Simulation summary

We ran r2SCAN on tetragonal UOsGa$_5$ [No. 123] (+3% biaxial strain parallel to (100)) and found that its calculated band gap E$_g$ is 0.0 eV. We ran r2SCAN+rVV10 on Al7AsSb6 [I-4m2] and found that its calculated minimum direct band gap is 1.234 eV. We ran HSE12s+SOC on trigonal HfZr$_3$Sb$_2$P$_2$ [No. 156] (-1.5% biaxial strain parallel to (10$\bar{1}$0)) and found that its mean density of states in a window of roughly ±0.2 eV centred on E$_F$ is 0.192 states/eV per atom. We ran PBEsol on trigonal Fe$_5$Si [No. 164] (+1% biaxial (0001) strain at constant perpendicular cell length) and found that its ΔE vs. the undeformed cell is 3.381 meV per atom and its average in-plane stress (tensile positive) is 5.413 GPa. We ran r2SCAN on Ge6SnSi3C6 [Pm] (+1% biaxial strain in the (001) plane) and found that its volume is 14 Å³ per atom. When orthorhombic ZrSPo [No. 62] is calculated with HSE06+D3(BJ), the volume is 26 Å³ per atom. When tetragonal AuInGeS$_4$ [No. 82] is calculated with PBEsol, the electron effective mass m* is 0.16 m_0. We ran HSE06 on orthorhombic Cs$_3$H$_2$F [No. 63] and found that its calculated band gap E$_g$ is 3.7 eV. We ran BEEF-vdW on tetragonal MoRh$_6$Ga [No. 123] ([100] axis strained uniaxially by +2.4%) and found that its calculated band gap E$_g$ is 0.0 eV. We ran SevenNet-l3i5 (machine-learned potential) on trigonal IrGe$_4$ [No. 152] (+2% [11$\bar{2}$0] uniaxial strain, lateral dimensions fixed) and found that its ΔE vs. the undeformed cell is 2.821 meV per atom and its applied uniaxial stress (σ > 0 for tension) is 2.458 GPa. When monoclinic SeOI$_2$ [No. 14] (at 1 gigapascals) is calculated with rev-vdW-DF2, the directionally averaged hole effective mass (harmonic mean) is 1.210 m_0. When CS2 [P42/mnm] (at 4 GPa) is calculated with HSE06+D3, the electron effective mass m* is 0.73 m_0.